Within HISS, a (10-10) slab of SrSiV2O8 (P-3) (4.6 Å film) is found to have a calculated band gap of 4.50 eV.

A neutral La vacancy defect in lanthanum vanadium aluminum sulfide (La3VAlS7) (P63) (24-atom cell) was studied in PBE0 (remark: not the ground state), where its calculated widest gap near the Fermi level equals 1.631 eV, its calculated gap between filled and empty levels equals 1.631 eV, its net spin moment of the cell equals 3 μB and its largest spin moment on one atom equals 1.758 μB.

A neutral S vacancy defect (site 5 of 10) in niobium molybdenum sulfide (Nb4MoS10) (R3m) (45-atom cell, from the pure elements) was studied in vdW-DF3-opt1 (remark: doubtful: it includes the strain energy of another functional's geometry), where its defect formation energy equals 2.68 eV.

Substitutional Bi on the Ge site in Zr3Ti3Ge2Si (P31m) (1 in 12) was studied in HSE06, where its density of states within about 0.4 eV of the Fermi level equals 0.435 states/eV per atom.